First-principles data

* Cd2HgTe2Se (Cmc21), (100) slab, Te-terminated, with Cd beneath, from the bulk band edges: hybrid DFT (HSE06) E_vac − E_CBM 4.6 eV